DFT results

r²SCAN+rVV10 on rev-vdW-DF2 geometries run on clean GaN(10-10) surface, ordered monolayer of the amine C18H39N (R-NH2 → RNH2*, R = octadecyl), 2.43 molecules per nm², 2 per cell (remark: not checked against measurements; protons moved, so the layer isn't quite the equation's product) finished: grafting energy per molecule from the vapour onto the ungrafted surface (favourable when negative) = -3.59 eV
optB88-vdW on rev-vdW-DF2 geometries run on bare Rh(111) surface, ordered monolayer of the sulfonic acid C18H38O3S (R-SO3H → RSO3* + ½ H2, R = octadecyl), 3.22 molecules per nm², 1 per cell (remark: not checked against measurements) finished: grafting energy per molecule from the vapour onto the ungrafted surface (favourable when negative) = -3.23 eV
r²SCAN+rVV10 on rev-vdW-DF2 geometries run on bare rutile SnO2(110), ordered monolayer of the amine C4H11N (R-NH2 → RNH2*, R = butyl), 2.33 molecules per nm², 1 per cell (remark: not checked against measurements; sensitive to the slab's thickness) finished: grafting energy per molecule from the vapour onto the ungrafted surface (favourable when negative) = -2.33 eV